the reaction Mo(N(CH3)2)3* → Mo(N(CH3)2)2* + N(CH3)2* on Si-terminated tetragonal MoSi2(112); optB88-vdW//rev-vdW-DF2 (remark: the same calculation in rev-vdW-DF2 missed its lab check; the surface itself rearranges; the barrier may be too low, as DFT didn't follow the whole path); forward barrier E$_a$,fwd, referenced to the adsorbed reactant 0.62 eV
Ru(acac)(CO)2 adsorbed on Ru(10-11), acac: acetylacetonate; r²SCAN+rVV10//rev-vdW-DF2 (remark: the same calculation in rev-vdW-DF2 missed its lab check); E$_f$ (vs. Ru(s), CH$_4$(g), H$_2$O(g), H$_2$(g)) 6.22 eV
(101)-oriented alpha-cristobalite SiO$_2$ with 4.9 Q3 Si-OH surface sites per nm², band of the S-H stretch of SH bonded to Hf (one mode per cell) at the reacting site after the step O-HfCl3* + H2S → O-HfCl2(SH)* + HCl (earlier: HfCl4 binds at O-H and loses Cl as HCl), supercell cross-section 1.6 nm²; PBEsol (remark: such values missed their lab check in r2SCAN+rVV10; the product may have lower forms); harmonic vibrational wavenumber ν̃ 2589 cm^-1
β-Si3N4 (P63/m), Cr on Si's site, with the pure elements as reservoirs; r²SCAN with HSE06 band edges (remark: not checked against measurements); formation energy for E$_F$ in the middle of the band gap 2.85 eV; defect charge state q (E$_F$ at midgap) 0.00 e
amorphous GaZnO_x (Ga/Zn = 2/1), O vacancy holding one H (charge 0; as H on metal; the missing O was bonded to 3 Ga; nearest metals Ga at 1.5 Å, Ga at 2.0 Å, Ga at 2.7 Å, Zn at 2.8 Å and Zn at 3.4 Å); HSE06 on r²SCAN geometries (remark: not checked against measurements; a learned potential made the glass; this form is never the stable one in HSE06); overall ESR hyperfine broadening from In, Ga and H nuclei (standard deviation σ) 46.2 mT; RMS field spread σ$_B$ of the whole In, Ga and H EPR hyperfine pattern about its center of gravity (largest single-nucleus contribution excluded) 3.8 mT; participation ratio P of the spin distribution (~170-atom cell, whole cell = 1) 0.037
tetragonal CuAl$_2$ (I4/mcm), freestanding 0.57-nm-thick (110)-oriented thin film, 5 atomic planes, both surfaces truncated at the Al plane 1.35 Å above the next Al plane, ordered array of 4.9 Cl adatoms per nm² on the upper surface, current in the [001] direction at 300 K; r²SCAN (remark: not checked against measurements); G$_{ball}$/W (ΔE$_F$ = -0.2 eV) 3.03 G₀/nm; G$_{ball}$/W (ΔE$_F$ = -0.1 eV) 3.93 G₀/nm; G$_{ball}$/W (ΔE$_F$ = +0.1 eV) 4.17 G₀/nm; G$_{ball}$/W (ΔE$_F$ = +0.2 eV) 3.37 G₀/nm
BI⁺ formation from gas-phase BClI (e⁻ + BClI → BI⁺ + Cl + 2e⁻); B2GP-PLYP-D3(BJ)//ωB97X-D3(BJ) (remark: not checked against measurements); reaction threshold energy from thermochemistry at 0 K 12.83 eV
exchange reaction ReF$_6$(g) + Al(CH$_3$)$_3$(g) → Re(CH$_3$)F$_5$(g) + Al(CH$_3$)$_2$F(g); PBE0-D3(BJ)//ωB97X-D3(BJ) (remark: not checked against measurements; strong spin-orbit coupling is left out); enthalpy change from reactants to products at 298 K -102.6 kJ/mol
fluorinated anatase TiO$_2$(101) (10.3 F nm⁻²), reaction Ti* + 4 F* + 4 SiCl4(g) → Ti vacancy + TiCl4(g) + 4 SiFCl3(g) at a top Ti atom (originally bonded to 4 O and 2 F), 1.16 nm^2 surface supercell; RPBE//r²SCAN+rVV10 (remark: r2SCAN+rVV10 missed its lab check on which materials etch); ΔE$_{rxn}$ per atom removed (overall reaction) 0.34 eV
polar Pca2₁ phase of Hf$_{0.5}$Zr$_{0.5}$O$_2$ with 12.5 cat.% Gd and compensating vacancies on 3.12% of O sites, fully relaxed, one Hf$_{14}$Zr$_{14}$Gd$_4$O$_{62}$ SQS, uniform shift-across (SA) switching path through Pbcm, O passing through the cation planes; PBEsol (remark: not checked against measurements); energy barrier for polarization reversal 161.6 meV per formula unit; E$_{reversed}$ − E$_{initial}$ (dopants fixed in place) 24.1 meV per formula unit; half of the polarisation reversal 2P_s along the c-axis 69.9 μC/cm2
Mo(110) whose terrace holds 3.6 I atoms per nm², etch step *MoI2 + *I → MoI3(g) (the Mo is an adatom, and takes I from the terrace), 1.12 nm^2 surface supercell; transition-state theory on RPBE//r²SCAN+rVV10 (remark: not checked against measurements; a higher saddle may lie on the way; another form of the site takes a further ligand with no barrier; the products lie above the transition state); log10 of the barrier-crossing rate constant in s⁻¹ at 25 °C 7.7; log10 of the barrier-crossing rate constant in s⁻¹ at 250 °C 9.7; log10 of the barrier-crossing rate constant in s⁻¹ at 600 °C 10.7
amorphous oxide with a metal composition of In:Ga:Zn = 1:3:6, O atom (bonded to 1 Ga and 2 Zn; 3.07 Å from the defect) at an O vacancy holding two H (charge +2; as one H on metal and a hydroxyl; the missing O was bonded to 1 Ga and 3 Zn; nearest metals Ga at 1.8 Å, Zn at 2.1 Å, Zn at 2.3 Å, Zn at 2.8 Å and Zn at 3.3 Å); r²SCAN (remark: not checked against measurements; a learned potential made the glass; the structure isn't a minimum in HSE06; without the cell's charged background, about 0.2 eV higher per unit of positive charge; with the core hole its sign may differ); initial-state O 1s core-level binding energy shift relative to the O average in the defect-free film -0.10 eV; defect-induced initial-state shift in the O 1s binding energy of the same atom 0.06 eV
the transition state of the gas-phase ligand exchange NbH3Cp2 + Al(CH3)3 → NbH2(CH3)Cp2 + AlH(CH3)2, singlet path; ωB97X-D3(BJ); Al···H separation in the nascent bond 1.63 Å; Al–H Mayer bond order (forming bond) 0.58
amorphous Al$_2$O$_3$ surface with an OH density of 7.2 nm⁻², reaction O-H* + Ti(NMe2)4 → O-Ti(NMe2)3* + HNMe2 (Ti(NMe2)4 = tetrakis(dimethylamido)titanium), 1.11 nm² supercell, gas pressure 10 Pa; transition-state theory on rev-vdW-DF2//r²SCAN+rVV10 (remark: this method missed its lab check on sticking probabilities; one patch of a glass that a learned potential made; other bonds change too; the slab has a lower form); Arrhenius E$_a$ of the reaction from the adsorbed state at 250 °C 0.24 eV; log10 of the forward rate constant from the adsorbed state (s⁻¹) at 250 °C 9.1; lg(k$_{rev}$/s⁻¹), T = 250 °C 11.8; lg of the reactive collision probability at the surface at 250 °C -1.9
SiCl$_4$ on GaN(0001), top Ga atoms three-quarters NH$_2$-terminated and one-quarter NH$_3$-terminated, coverage 0.95 per nm², reacted: split into SiNH2Cl3 (with NH2 from the surface, unbound) and Cl (on Ga), 1 Si-Cl bond opened; r²SCAN+rVV10 (remark: not checked against measurements; the slab has an unscreened polarization field; other products may be lower); energy change on reactive adsorption of the gas-phase molecule (negative if exothermic) -1.59 eV
Σ21 (541)[-111] symmetric tilt grain boundary in CsCl-type NiAl; r²SCAN (remark: not checked against measurements); work of separation per unit area 2.64 J/m²
AlBrCl$_3$ on the Al/Sc-terminated (111) surface of Al$_3$Sc; rev-vdW-DF2; smallest bond length between Br of the adsorbate and Sc of the surface 2.91 Å; smallest bond length between Cl of the adsorbate and Sc of the surface 2.68 Å; d(Al–Br) in the adsorbate 2.44 Å; d$_{max}$(Al-Cl) within the adsorbate 2.23 Å
amorphous InGaO_x (In/Ga = 1/5), H atom (of a hydroxyl; nearest O at 0.973 and 2.00 Å; its O has Ga at 1.88 Å (which has 4 O), In at 2.14 Å (6 O)) at interstitial H (charge +1; as a hydroxyl; nearest metals Ga at 2.4 Å, Ga at 2.6 Å, In at 2.7 Å, Ga at 2.9 Å and Ga at 3.6 Å); HSE06 on r²SCAN geometries (remark: such values missed their lab check, which had only other elements; a learned potential made the glass); ²H C_Q 0.271 MHz; electric-field-gradient (EFG) asymmetry η 0.05
the reaction 1/2 [RhCl(CO)2]2(g) + 3/2 [Al(CH3)2Cl]2(g) + 2 H2(g) → RhAl(s) + 2 Al(CH3)Cl2(g) + 2 CO(g) + 4 CH4(g); rev-vdW-DF2 (remark: this method missed its lab check, putting depositions too far uphill); E$_{elec}$(products) − E$_{elec}$(reactants) -2.12 eV; reaction Gibbs energy at 200 °C with all gaseous species at partial pressures of 1 bar -4.57 eV; reaction Gibbs energy at 300 °C with all gaseous species at partial pressures of 1 bar -5.10 eV; reaction Gibbs energy at 400 °C with all gaseous species at partial pressures of 1 bar -5.60 eV
Si(100)-(2×1) with 0.5 ML NH$_2$ and 0.5 ML H (one of each on every dimer, NH$_2$ all on one side of the row), band of the Si-N stretch of NH bonded to Hf and Si (one mode per cell) at the reacting site after the step N-H* + HfCl4 → N-HfCl3* + HCl, supercell cross-section 1.2 nm²; PBEsol (remark: not checked against measurements; the product may have lower forms; rough, from few k-points); infrared intensity per cell, sum of the two in-plane polarizations 170 km/mol
isolated slab with 5 metal-atom layers built from bulk ferroelectric Pca21 Hf$_{0.5}$Zr$_{0.5}$O$_2$ in the (111) orientation, polarization along c, alternating Hf and Zr planes, 2 O per 45 Å² cell on each surface replaced by 2 F each; r²SCAN+rVV10 (remark: not checked against measurements); average Bader charge per cation in cation layer 1 from the P+ surface 2.69 e; average Bader charge per cation in cation layer 2 from the P+ surface 2.67 e; average Bader charge per cation in cation layer 3 from the P+ surface 2.67 e; average Bader charge per cation in cation layer 4 from the P+ surface 2.68 e; average Bader charge per cation in cation layer 5 from the P+ surface 2.70 e
Zr(NEtMe)4 adsorbed on amorphous InGaZnO4 with 6.9 OH per nm², coverage 0.43 per nm², reacted: ZrC12H33N4 (with H from the surface, on Ga and O); RPBE-D3//r²SCAN+rVV10 (remark: not checked against measurements; one small patch, and a learned potential made the glass; the surface is metastable, as it has a lower form; other products may be lower); energy change on reactive adsorption of the gas-phase molecule (negative if exothermic) -3.57 eV
(2×1) phase of H-covered Si(001), reaction SiCl2(g) + H* → SiHCl2* (insertion in a surface bond) at a surface Ge atom next to Ge, periodic surface cell, 2.36 nm²; transition-state theory on HSE06-D3(BJ)//r²SCAN+rVV10 (remark: not checked against measurements); log rate (base 10, s⁻¹ per free site) with the gas at 1 Torr as the initial state, at 400 °C 2.4; log rate (base 10, s⁻¹ per free site) with the gas at 1 Torr as the initial state, at 600 °C 2.3; log rate (base 10, s⁻¹ per free site) with the gas at 1 Torr as the initial state, at 800 °C 2.2; log rate (base 10, s⁻¹ per free site) with the gas at 1 Torr as the initial state, at 1000 °C 2.2; log10(k/s⁻¹) from the adsorbed state at 400 °C 8.4; log10(k/s⁻¹) from the adsorbed state at 600 °C 9.4
C (Fd-3m), N on C's site; HSE06 (remark: this method missed its lab check on levels); FWHM at 300 K of the luminescence from hole capture by a centre of charge 0 0.78 eV
tetragonal (P42/nmc) ZrO2 with Mg on 3.12% of the cation sites and compensating vacancies on 1.56% of the O sites, clamped to the polar phase's (111) plane at -1% biaxial strain, in its own lowest orientation, one quasi-random Zr31MgO63 cell; r²SCAN (remark: the same calculation in r2SCAN+rVV10 missed its lab check); energy relative to the polar orthorhombic Pca2_1 film 16.6 meV per formula unit
HCOOH adsorbed at the bare (111) facet of Cu$_2$O, molecularly adsorbed at 0.81 per nm²; RPBE-D3//r²SCAN+rVV10 (remark: partly dissociated, with a bond stretched by over 18%); adsorption energy, negative when adsorption is favourable -1.33 eV
orthorhombic CaSi (Cmcm), off-center Si on the Ca site; PBEsol + defect scattering theory (remark: not checked against measurements); direction-averaged residual resistivity per atomic percent in the dilute limit 48.7 μΩ cm per at.%
gas-phase reaction WF6 → WF5 + F; a collision-limit estimate on r²SCAN-D4//PBE0-D3(BJ) (remark: not checked against measurements); upper limit of log10 k∞ (k∞ in s⁻¹) at 200 °C -38.8; upper limit of log10 k∞ (k∞ in s⁻¹) at 300 °C -28.7; upper limit of log10 k∞ (k∞ in s⁻¹) at 400 °C -21.7
glassy MgSiO$_3$, reaction Mg-O + H2O → Mg-OH + H-O of one molecule with one Mg-O bond, single typical site, bond length 2.35 Å, first shell of target Mg: 6 O, of leaving O: 1 Si and 3 Mg, angles to the bond at O: 79°, 113°, 126°; PBE0-D3(BJ) on r²SCAN+rVV10 geometries (remark: a learned potential made the glass; the molecule falls apart with no barrier); calculated supercell band gap at Γ in the product state 6.31 eV
one F atom replacing one O atom in amorphous In-Ga oxide (In:Ga atomic ratio 1:2), on O site, pre-defect bond distances to Ga/In/In = 1.82/2.10/2.21 Å; HSE06 (relaxed in HSE06) (remark: a learned potential made the glass; not checked against measurements; one site in one model); incorporation energy of ½F$_2$ into the O vacancy (initial charge 0, final charge +1, Fermi energy at the CBM, negative if exothermic) -4.20 eV; incorporation energy of ½F$_2$ into the O vacancy (initial charge +2, final charge +1, Fermi energy at the CBM, negative if exothermic) -4.92 eV
Ru(Me-amd)2(CO) adsorbed on Al-terminated RuAl(100), Me-amd: N,N'-dimethylacetamidinate; rev-vdW-DF2; smallest bond length between Ru of the adsorbate and Al of the surface 2.55 Å; smallest bond length between N of the adsorbate and Al of the surface 1.97 Å; d$_{max}$(C-N) within the adsorbate 1.48 Å; carbon–carbon bond length in the adsorbate 1.51 Å; d$_{max}$(Ru-N) within the adsorbate 2.44 Å; d$_{max}$(Ru-C) within the adsorbate 2.12 Å
amorphous oxide with a metal composition of In:Ga:Zn = 3:1:2, Ga atom (neighbours O at 1.84, 1.84, 1.87 and 1.87 Å; nearest metal Zn at 2.86 Å; 3.72 Å from the defect) at interstitial H (charge +1; as a hydroxyl; nearest metals Zn at 2.3 Å, Zn at 2.3 Å, Zn at 2.5 Å, In at 2.6 Å and In at 2.7 Å); HSE06 on r²SCAN geometries (remark: such values missed their lab check; a learned potential made the glass); ⁷¹Ga C_Q 11.3 MHz; electric-field-gradient (EFG) asymmetry η 0.34